Task: estimate the DFT-r2SCAN result for IrPt7Si2 (113) (No. 25).
Answer: γ_surf 1.68 J/m2

Q: What does DFT-r2SCAN give for LiGa2Al3O8 (100) (No. 212)?
A: The γ_surf is 1.73 J/m2.